Calculations on hexagonal Al3Sc3C2O5 [P63/mmc] with DFT-r2SCAN yield a V/N of 11 Å³/atom.